formula; space group; case; theory; result
monoclinic Ba2Ge4Ni5; C2/m; (010) in-plane biaxial strain of -1.6%; r²SCAN; "electronic density of states near the Fermi level (within about 0.4 eV) 0.553 states/eV per atom; strain energy E_s 5.156 meV/atom; mean in-plane stress σ_∥ (positive = tensile) -2.727 GPa"
trigonal N8Nb5Ta3; P3m1; uniaxial strain ∥ [0001]: +0.5%; GGA-PBE; electronic density of states near the Fermi level (within about 0.4 eV) 0.099 states/eV per atom
trigonal CN3Nb4; P3m1; 25% unlike-species pairs, P3m1 ordering; GGA-PBE; electronic density of states near the Fermi level (within about 0.4 eV) 0.417 states/eV per atom
trigonal Al3B5N8; P3m1; -; r2SCAN+D3(BJ); electronic density of states near the Fermi level (within about 0.4 eV) 0.163 states/eV per atom